Formula	Case	experimental value	Functional	Calculated smallest valence-to-conduction band gap at the same k-point [eV]
matlockite-type BiOBr	free-standing 2D crystal, 1-layer	bulk BiOBr (P4/nmm): smallest direct gap 3.0 eV (293 K, optical absorption)	r²SCAN+rVV10	3.396